Formula & Symmetry & Case & Functional & Result \\
\hline
Au3 Rb1 Se2 & #164 & - & PBE & lowest optical phonon at the zone centre (negative if imaginary) 25.49 cm⁻¹; mean electronic relative permittivity 5.659; long-wavelength refractive index (mean over directions) 2.379; birefringence (extraordinary less ordinary index) -0.440 \\
rhombohedral Sb & #166 & +1% equibiaxial strain in (0001) & PBE & lowest optical phonon at the zone centre (negative if imaginary) 99.84 cm⁻¹ \\
SrRuN2 & P4/nmm & - & optB88-vdW & lowest optical phonon at the zone centre (negative if imaginary) 85.50 cm⁻¹ \\
Ag5AuSn2 & Amm2 & - & SevenNet-0 (machine-learned potential) & lowest optical phonon at the zone centre (negative if imaginary) 29.06 cm⁻¹ \\
O4 Sb1 Ta1 & #65 & - & PBE & lowest optical phonon at the zone centre (negative if imaginary) -187.2 cm⁻¹ \\
In2SbAs & P3m1 & - & PBE & lowest optical phonon at the zone centre (negative if imaginary) 33.28 cm⁻¹ \\
fluorite-type Al₂Cu & #225 & -1% equibiaxial strain in (001) & PBEsol & lowest optical phonon at the zone centre (negative if imaginary) 272.9 cm⁻¹ \\
epsilon-Ti₂N & - & -1.5% uniaxial deformation along [100] & MACE-MPA-0 (machine-learned potential) & lowest optical phonon at the zone centre (negative if imaginary) 102.2 cm⁻¹ \\